Q: What does r2SCAN+rVV10 give for NbRh3 in Pm-3m?
A: The stiffness matrix element C33 is 445 GPa, the stiffness matrix element C44 is 201 GPa and the stiffness matrix element C66 is 201 GPa.